Calculated properties

Crystal & Space group & Case & Theory & Result \\
\hline
ZnInGaTe4 & C2 & -3% biaxial strain in the (001) plane & HSE06@PBE & calculated E_gap 1.36 eV \\
MgCdZn2O4 & P3m1, No. 156 & - & DFT-r2SCAN & formation energy -1.82 eV atom⁻¹ \\
Cd7Se2Te5 & R3m, No. 160 & - & DFT-r2SCAN & V/N 33.4 A^3/atom \\
HfSn2SSe5 & - & 2D sheet, -0.75% in-plane biaxial strain & DFT-PBEsol & E_strained − E_unstrained 1.232 meV per atom; average in-plane stress (tensile positive) -0.612 N/m \\
HfTi2SiO8 & Pm, No. 6 & +1.5% uniaxial strain parallel to [010] & DFT-r2SCAN & longest center-to-vertex distance in the Si coordination polyhedron 1.915 angstrom; mean ε_trans -0.457 % \\
WReO6 & P4/mmm, No. 123 & - & rev-vdW-DF2 & DOS near E_F (about ±0.2 eV) 0.163 states/eV per atom \\
HgBr & I4/mmm, No. 139 & in the HgI lattice & LDA (VWN) & calculated direct gap E_g,dir 2.519 eV \\
Cu2C & Pnnm & - & AM05 & DOS near E_F (about ±0.2 eV) 0.463 states/eV per atom \\
WHf2ZrS5Se3 & Pm & - & r²SCAN+D3(BJ) & average distance from the Zr site to its 6 nearest neighbors 2.594 angstrom \\
AsTaBr8 & P2/m & - & PBE+D3(BJ) & density ρ 4.997 g cm⁻³; mean NN distance 2.518 angstrom; lattice parameter a 6.030 angstrom; b lattice parameter 7.419 angstrom; c-axis length 6.664 angstrom; lattice parameter β (conventional cell) 93.80 ° \\
Sr2ZrTiO6 & Fm-3m, No. 225 & ε_biax = +1% in the (111) plane & PET-OMat-S+D3(BJ) (machine-learned potential) & V/N 13.3 A^3/atom \\
WSTe & R3m & at 4 GPa & DFT (LDA) & hole effective mass (harmonic mean over directions) 0.702 m_0 \\